Calculated properties

formula & system & method & remark & harmonic frequency ω [1/cm] \\
\hline
α-cristobalite SiO2(101) with 4.9 single silanols per nm² & band of the O-H stretch of weakly hydrogen-bonded OH bonded to Mo and Si (one mode per cell) at the reacting site after the step O-MoOCl3* + H → O-MoOCl2* + HCl (earlier: MoOCl4 binds at O-H and loses Cl as HCl), 1.6 nm² cell & rev-vdW-DF2 & such values missed their lab check in r2SCAN+rVV10; the product may have lower forms & 3454 \\